Computed values

[r2SCAN+D3(BJ)] Ca₂CdAs₂ in Cmc2₁, #36, V_As⁰ (8-fold site), simulation box of 30 atoms: M_tot per cell = 1 Bohr magnetons, largest single-site spin moment (m_max) = 0.087 Bohr magnetons
[DFT (PBEsol)] Bi3Te2S in P-3m1, Nb substituting for Bi (next to 3 S), 1 in 18 (remark: doubtful: the moment doesn't fit the electron count, so bands are partly filled on this k-mesh): M_tot per cell = 1.869 Bohr magnetons, largest single-site spin moment (m_max) = 1.159 Bohr magnetons
[DFT (PBEsol)] Al₆C₃N₂ in R3̄m, #166, Cr_Al (next to 3 C), 1-in-18 replacement (remark: doubtful: the moment doesn't fit the electron count, so bands are partly filled on this k-mesh): M_tot per cell = 2.041 Bohr magnetons, largest single-site spin moment (m_max) = 1.680 Bohr magnetons
[r2SCAN+rVV10] LiZrNiIn in F4̄3m, #216, Cu_Ni, 1-in-8 replacement (remark: doubtful): M_tot per cell = 0.333 Bohr magnetons, largest single-site spin moment (m_max) = 0.042 Bohr magnetons
[MS-B86bl] RbAlS2 in C2, neutral Rb vacancy, 32-atom cell (remark: doubtful): M_tot per cell = 1.003 Bohr magnetons
[AK13] ordered InTe₀.₂₅S₀.₇₅ in Pm, #6, Ge_In (site 3 of 4), 6.25% Ge-doped: M_tot per cell = 0.991 Bohr magnetons, largest single-site spin moment (m_max) = 0.304 Bohr magnetons
[r2SCAN+rVV10] LiLa₂FeO₆ in R3̄, #148, Ge_O, 1-in-24 replacement (remark: not the ground state): M_tot per cell = 16 Bohr magnetons, largest single-site spin moment (m_max) = 3.173 Bohr magnetons
[rVV10] TiSn₃S₆Se₂ in P3m1, #156, In_Sn (site 3 of 3), 1-in-12 replacement (remark: doubtful: the moment doesn't fit the electron count, so bands are partly filled on this k-mesh): M_tot per cell = 0.778 Bohr magnetons, largest single-site spin moment (m_max) = 0.172 Bohr magnetons
[TPSS] Ga2Al2P3Sb in C2, neutral P-on-Al antisite, 32-atom cell: M_tot per cell = 0.000 Bohr magnetons, largest single-site spin moment (m_max) = 0.000 Bohr magnetons
[r2SCAN-L] lenaite (AgFeS₂), V_S⁰, simulation box of 40 atoms: M_tot per cell = 0.000 Bohr magnetons, largest single-site spin moment (m_max) = 3.290 Bohr magnetons
[r2SCAN+rVV10] FrRb₃Te₂ in P4̄m2, #115, I_Te, 1-in-8 replacement (remark: doubtful): M_tot per cell = 0.242 Bohr magnetons, largest single-site spin moment (m_max) = 0.007 Bohr magnetons
[HSEsol] CrRh₂Ni₅ in Pbam, #55, V_Ni⁰ (site 1 of 3), simulation box of 32 atoms (remark: doubtful: the cells may be in different spin or electronic states, so their differences needn't come from the stated change): M_tot per cell = 34 Bohr magnetons
[r2SCAN meta-GGA] Ga7AlAs8 in Cm, neutral As-on-Ga antisite (site 3 of 7), 48-atom cell: M_tot per cell = 0.000 Bohr magnetons, largest single-site spin moment (m_max) = 0.000 Bohr magnetons
[AM05] Ca₂BiTaO₆ in R3̄, #148, Sn_Bi, 1-in-4 replacement (remark: doubtful): M_tot per cell = 0.406 Bohr magnetons, largest single-site spin moment (m_max) = 0.135 Bohr magnetons
[DFT (PBEsol)] TaIrZn₂ in F4̄3m, #216, Al_Zn (next to 4 Ir and 4 Zn), 1-in-16 replacement (remark: doubtful: the moment doesn't fit the electron count, so bands are partly filled on this k-mesh): M_tot per cell = 0.587 Bohr magnetons, largest single-site spin moment (m_max) = 0.048 Bohr magnetons
[DFT (PBEsol)] LiInP₂O₇ in P2₁, #4, Zn_In, 1-in-4 replacement: M_tot per cell = 1 Bohr magnetons, largest single-site spin moment (m_max) = 0.109 Bohr magnetons
[MS0] ordered MgIn₀.₅Al₁.₅O₄ in C2/m, #12, V_Al⁰ (6-fold site), simulation box of 28 atoms: M_tot per cell = 3.001 Bohr magnetons, largest single-site spin moment (m_max) = 0.586 Bohr magnetons
[BEEF-vdW] Li₂AgMnCl₆ in P1, #1, Clᵢ⁰, simulation box of 30 atoms: M_tot per cell = 11 Bohr magnetons, largest single-site spin moment (m_max) = 3.724 Bohr magnetons
[BLYP] akimotoite (MgSiO₃) in R3̄, #148, Re_Mg, 1-in-14 replacement: M_tot per cell = 1 Bohr magnetons
[r2SCAN meta-GGA] WMn₂Si in P4/mmm, #123, Al_Si, 1-in-8 replacement (remark: doubtful): M_tot per cell = 0.326 Bohr magnetons, largest single-site spin moment (m_max) = 0.031 Bohr magnetons
[DFT (PBEsol)] ordered In₁.₅Ga₁.₅BAs₄ in Pm, #6, Si_In (site 1 of 3), 1-in-6 replacement (remark: doubtful): M_tot per cell = 0.175 Bohr magnetons, largest single-site spin moment (m_max) = 0.029 Bohr magnetons
[r2SCAN+D3(BJ)-ATM] La₆OsI₁₀ in P1̄, #2, Osᵢ⁰, simulation box of 34 atoms: M_tot per cell = 2 Bohr magnetons, largest single-site spin moment (m_max) = 0.156 Bohr magnetons
[TASK] K₆MnTe₄ in P6₃mc, #186, Ga_Mn, 1-in-4 replacement: M_tot per cell = 16 Bohr magnetons, largest single-site spin moment (m_max) = 4.524 Bohr magnetons
[AM05] orthorhombic AgCNS in Pnnm, Mo substituting for Ag, 1 in 8: M_tot per cell = 3.001 Bohr magnetons, largest single-site spin moment (m_max) = 1.935 Bohr magnetons